compound, symmetry, system, theory, log₁₀ Cu tracer diffusivity (or upper bound) in the defect-free crystal at 600 K from MD with a DFT-corrected potential [cm²/s], activation energy of copper self-diffusion in the defect-free crystal from molecular dynamics with a DFT-corrected interatomic potential [eV]
orthorhombic Sr7Cu6Ti6O17S6, Immm, "element: Cu, temperature: 600, vacancies: 0", "PET-MAD corrected by r²SCAN+U, by classical dynamics", -5.93, 0.30